Computed values

| formula | symmetry | case | method | result | expt. |
|---|---|---|---|---|---|
| trigonal YAl3N4 | P3m1 | lattice fixed to that of ScAl3N4 | HSE | calculated direct band gap 3.764 eV | - |
| monoclinic LuNbO4 | P21 | - | PBE0@PBE | calculated E_gap 5.65 eV | - |
| tetragonal Mn2GaAl2Ge | P4mm | biaxially strained by -0.8% in the (001) plane | GGA-PBE | magnetic moment per atom 0.64 μ_B/atom | - |
| 3C-SiC | - | -1.5% uniaxial strain parallel to [001] | LDA | calculated direct band gap 4.479 eV | unstrained SiC (cubic, F-43m): smallest direct gap 6.0 eV (300 K) |
| orthorhombic HfTiFe2H2 | Amm2 | ε_biax = +1.6% in the (001) plane, all other strains zero | GGA-PBE | mean nearest-neighbour distance 1.888 Å; min. Hf–1NN distance 2.149 Å; maximum first-shell bond length around hafnium 2.394 Å | - |
| hexagonal Hf3P2S3 | P-62m | biaxially strained by -1.5% in the (0001) plane | GGA-PBE | V/N 19.1 Å3/atom | - |
| orthorhombic Au4In3Sn | Pmm2 | -1.2% uniaxial strain parallel to [001] | GGA-PBE | maximum first-shell bond length around gold 3.157 Å; average strain perpendicular to the loading direction 0.512 % | - |
| Nb3AsP2 | Cm | Cm order with 25% unlike pairs | GGA-PBE | electronic density of states near the Fermi level (within about 0.4 eV) 0.270 states/eV per atom | - |